Computed values

| Formula | System | Theory | Remark | Result |
|---|---|---|---|---|
| the gas-phase reaction Fe(CO)5 → Fe(CO)4 + CO | - | PBE0-D3(BJ) | this method missed its lab check; a ground state's spin is unsure | bond dissociation enthalpy at 298 K 157.1 kJ/mol; reaction entropy at 298 K and 1 bar 186 J/(mol K) |
| the gas-phase reaction Ru(iPr-amd)2(CO)2 → Ru(iPr-amd)(CO)2 + iPr-amd | iPr-amd: N,N'-diisopropylacetamidinato | PBE0-D3(BJ) | not checked against measurements | bond dissociation enthalpy at 298 K 302.6 kJ/mol; reaction entropy at 298 K and 1 bar 260 J/(mol K) |
| gas-phase reaction Sb(SMe)3 → Sb(SMe)2 + SMe | - | ωB97M(2)//PBE0-D3(BJ) | not checked against measurements | bond dissociation enthalpy at 298 K 242.0 kJ/mol |
| gas-phase reaction BCl2(OPh) → BCl2 + OPh | - | PBE0-D3(BJ) | not checked against measurements | bond dissociation enthalpy at 298 K 463.2 kJ/mol; reaction entropy at 298 K and 1 bar 178 J/(mol K) |
| the gas-phase reaction Cu(nacnac)(CNMe) → Cu(nacnac) + CNMe | CNMe: methyl isocyanide, nacnac: N,N'-dimethyl-2,4-pentanediiminato | ωB97M(2)//PBE0-D3(BJ) | this method missed its lab check | bond dissociation enthalpy at 298 K 160.1 kJ/mol |
| gas-phase reaction Co(dmap)3 → Co(dmap)2 + dmap | dmap: 1-dimethylamino-2-propoxo | ωB97M-V//PBE0-D3(BJ) | not checked against measurements; a ground state's spin is unsure | bond dissociation enthalpy at 298 K 156.3 kJ/mol; Gibbs energy of reaction at 298 K and 1 bar 92 kJ/mol; Gibbs energy of reaction at 500 K and 1 bar 47 kJ/mol; Gibbs energy of reaction at 700 K and 1 bar 2 kJ/mol |
| the gas-phase reaction Si(NMe2) → Si + NMe2 | - | CCSD(T)//PBE0-D3(BJ) | not checked against measurements | bond dissociation enthalpy at 298 K 381.7 kJ/mol |
| gas-phase reaction GeMe3F → GeMe2F + Me | - | PBE0-D3(BJ) | - | bond dissociation enthalpy at 298 K 332.5 kJ/mol; reaction entropy at 298 K and 1 bar 170 J/(mol K) |